{"compound": "AlIn2GaSe4", "space_group": "I222", "method": "r2SCAN meta-GGA", "remark": "doubtful: the cell and its end members may not have kept one structure", "In3GaSe4–Al3GaSe4 mixing energy (I-42m endmembers as reference) [meV/atom]": 97.92}